| formula | space group | functional | lowest E_f (antisite pair) [eV] |
|---|---|---|---|
| Th-Sc-Ga compound Th2ScGa2 | P4/mbm | DFT-r2SCAN | 0.80 |